First-principles data

1. hafnium zirconium oxide Hf$_{3}$ZrO$_{8}$ [Amm2], neutral vacant Hf site (Va$_{\mathrm{Hf}}$) (site 2 of 2), 24-atom cell, μ$_{i}$ = μ$_{i}$(pure element): DFT-PBE defect formation energy 16.81 eV